First-principles data

| formula | space group | functional | result |
|---|---|---|---|
| Ca3O2(SO4) | Cmc21 | DFT-r2SCAN | electrons per atom (filled shells, S 3p) 1.2; band centre from the valence band top (filled shells, S 3p) -8.53 eV; electrons per atom (filled shells, O 2p) 5.1; band centre from the valence band top (filled shells, O 2p) -3.66 eV |
| La-Pd-Zn-Ga compound LaPdZn2Ga | Imm2 | DFT-r2SCAN | electrons per atom (filled shells, Zn 3d) 9.9; band centre from the Fermi level (filled shells, Zn 3d) -7.38 eV; electrons per atom (filled shells, Ga 4s) 1.3; band centre from the Fermi level (filled shells, Ga 4s) -6.64 eV; electrons per atom (filled shells, Ga 4p) 2.8; band centre from the Fermi level (filled shells, Ga 4p) -2.37 eV |
| tin bismuth antimonide SnBiSb2 | R-3m | r²SCAN+rVV10 | electrons per atom (filled shells, Sn 5s) 1.6; band centre from the Fermi level (filled shells, Sn 5s) -6.99 eV; electrons per atom (filled shells, Sn 5p) 2.3; band centre from the Fermi level (filled shells, Sn 5p) -3.56 eV; electrons per atom (filled shells, Bi 6s) 1.9; band centre from the Fermi level (filled shells, Bi 6s) -10.94 eV |
| bradaczekite (NaCu4As3O12) | - | r²SCAN+U | electrons per atom (filled shells, Cu 3d) 9.2; band centre from the valence band top (filled shells, Cu 3d) -3.14 eV; electrons per atom (filled shells, As 4s) 0.5; band centre from the valence band top (filled shells, As 4s) -8.91 eV; electrons per atom (filled shells, As 4p) 1.2; band centre from the valence band top (filled shells, As 4p) -5.00 eV |
| CoNi5Zn4 | P4/mmm | DFT-r2SCAN | electrons per atom (filled shells, Co 3d) 7.7; band centre from the Fermi level (filled shells, Co 3d) -3.14 eV; electrons per atom (filled shells, Ni 3d) 9.0; band centre from the Fermi level (filled shells, Ni 3d) -1.89 eV; electrons per atom (filled shells, Zn 3d) 10; band centre from the Fermi level (filled shells, Zn 3d) -7.48 eV |
| Ag-In-Sn compound Ag4In3Sn | Pmm2 | DFT-r2SCAN | electrons per atom (filled shells, Sn 5s) 1.7; band centre from the Fermi level (filled shells, Sn 5s) -6.93 eV; electrons per atom (filled shells, Sn 5p) 2.7; band centre from the Fermi level (filled shells, Sn 5p) -3.20 eV |
| C7H2AgI3O2 | P21/c | r²SCAN+rVV10 | electrons per atom (filled shells, Ag 4d) 9.9; band centre from the valence band top (filled shells, Ag 4d) -2.08 eV; electrons per atom (filled shells, H 1s) 0.7; band centre from the valence band top (filled shells, H 1s) -6.44 eV; electrons per atom (filled shells, C 2p) 2.5; band centre from the valence band top (filled shells, C 2p) -5.40 eV |
| YPd7Sb2 | I4/mmm | DFT-r2SCAN | electrons per atom (filled shells, Sb 5p) 3.3; band centre from the Fermi level (filled shells, Sb 5p) -4.27 eV |
| chromium(III) sulfate | R-3 | r²SCAN+U | electrons per atom (filled shells, Cr 3d) 4.0; band centre from the valence band top (filled shells, Cr 3d) -2.23 eV; electrons per atom (filled shells, S 3p) 1.2; band centre from the valence band top (filled shells, S 3p) -6.78 eV; electrons per atom (filled shells, O 2p) 4.9; band centre from the valence band top (filled shells, O 2p) -3.50 eV |
| Sc4SbSe2S | P2/m | DFT-r2SCAN | electrons per atom (filled shells, Se 4p) 4.8; band centre from the Fermi level (filled shells, Se 4p) -4.94 eV; electrons per atom (filled shells, S 3p) 4.8; band centre from the Fermi level (filled shells, S 3p) -5.57 eV |
| francium aluminum arsenide Fr3Al2As3 | P21/m | r²SCAN+rVV10 | electrons per atom (filled shells, Al 3p) 1.8; electrons per atom (filled shells, As 4s) 1.6; band centre from the valence band top (filled shells, As 4s) -9.72 eV; electrons per atom (filled shells, As 4p) 4.3; band centre from the valence band top (filled shells, As 4p) -1.69 eV |
| Ba-Ni-Cu compound Ba8Ni2Cu | C2/m | DFT-r2SCAN | electrons per atom (filled shells, Ba 5p) 6.0; band centre from the Fermi level (filled shells, Ba 5p) -14.41 eV; electrons per atom (filled shells, Ni 3d) 9.2; band centre from the Fermi level (filled shells, Ni 3d) -1.38 eV; electrons per atom (filled shells, Cu 3d) 9.9; band centre from the Fermi level (filled shells, Cu 3d) -2.89 eV |
| palladium gallium antimonide Pd9Ga2Sb | P4/mmm | DFT-r2SCAN | electrons per atom (filled shells, Pd 4d) 9.3; band centre from the Fermi level (filled shells, Pd 4d) -2.71 eV; electrons per atom (filled shells, Ga 4s) 1.2; band centre from the Fermi level (filled shells, Ga 4s) -6.30 eV; electrons per atom (filled shells, Ga 4p) 1.9; band centre from the Fermi level (filled shells, Ga 4p) -3.76 eV |
| Li2MnGeBr6 | R3 | r²SCAN+U+rVV10 | electrons per atom (filled shells, Mn 3d) 5.2; band centre from the valence band top (filled shells, Mn 3d) -3.60 eV; electrons per atom (filled shells, Ge 4s) 2.0; band centre from the valence band top (filled shells, Ge 4s) -6.13 eV; electrons per atom (filled shells, Ge 4p) 1.6; electrons per atom (filled shells, Br 4p) 5.5 |
| silicon | Cm | DFT-r2SCAN | electrons per atom (filled shells, Si 3p) 2.8; band centre from the valence band top (filled shells, Si 3p) -3.06 eV |
| KScSn2Cl8 | P-1 | r²SCAN+rVV10 | electrons per atom (filled shells, K 3p) 6.0; band centre from the valence band top (filled shells, K 3p) -12.05 eV; electrons per atom (filled shells, Sc 3d) 1.5; electrons per atom (filled shells, Sn 5s) 1.9; band centre from the valence band top (filled shells, Sn 5s) -4.22 eV; electrons per atom (filled shells, Sn 5p) 1.3 |